{"compound": "monoclinic HfO₂(1̄11) hydroxylated to 2.3 bridged and 2.3 terminal OH groups/nm²", "system": "surface Hf atom (bonded to 6 O, and to O of the adsorbate; 1.8 Å below the adsorbate-free surface's top heavy atom) beside the adsorbed product of the step O-SiH2(NHtBu)* + H2O → O-SiH2(OH)* + tBuNH2 (earlier: SiH2(NHtBu)2 binds at O-H and loses NHtBu as tBuNH2), adsorbed at an areal density of 0.76/nm²", "method": "PBEsol ΔSCF on r2SCAN+rVV10 geometries", "remark": "its lab check passed, but had no case like this; its calibration, in a metal, may not carry over; the product may have lower forms; less sure for a transition metal in a compound", "Hf 4f7/2 binding energy (referenced to the vacuum level of the adsorbate-free surface, calibrated to one measured line) [eV]": 21.13}